First-principles data

SnGeS2Se2 in P3m1, 1 + 1 superlattice by LDA → elastic constant C44 15.09 GPa, Poisson's ratio (Hill average) 0.299
RbAu3PBr in P3m1, trigonal by PBEsol → elastic constant C44 9.27 GPa, highest zone-centre vibration of the computed cell 378.7 cm⁻¹
Mg6O4SeS in P-3m1, 1 + 1 superlattice by SevenNet-l3i5 (machine-learned potential) → elastic constant C44 49.83 GPa
wurtzite GaAs in P63mc by GFN1-xTB (tight binding) → elastic constant C44 22.58 GPa
HfTiV2C2N2 in P4/mmm, tetragonal, superlattice period 1 + 1 by GFN1-xTB (tight binding) → elastic constant C44 96.27 GPa, Poisson's ratio (Hill average) 0.282, longitudinal speed of sound in a polycrystal 6.791 km/s, transverse speed of sound in a polycrystal 3.739 km/s, elastic Debye temperature 587.7 K
SnPbGeSi in P-4m2, 2 + 2 superlattice by SevenNet-0 (machine-learned potential) → elastic constant C44 14.28 GPa
Sc2TaNbRu2Fe2 in P4mm, tetragonal, superlattice period 1 + 1 by SevenNet-l3i5 (machine-learned potential) → elastic constant C44 41.60 GPa